DFT results

crystal, symmetry, system, method, remark, CBM depth below vacuum [eV]
AlIn2P2As(100) surface, No. 44, 8.3 Å thick film, RPBE, "doubtful: the k-points may have missed a band edge, or a crossing of bands", 3.73